I trapped at a vacancy of N in TaN (P-62m) was studied in r2SCAN+rVV10 on rescaled r2SCAN geometries (remark: not checked against measurements; the small cell strains the interstitial, raising its energy; the small cell strains the trapped impurity, raising its energy), where its log10 of the vacancies per host atom needed to trap half of the I (100 °C) equals -48.2, its log10 of the vacancies per host atom needed to trap half of the I (400 °C) equals -26.6 and its log10 of the vacancies per host atom needed to trap half of the I (800 °C) equals -16.5.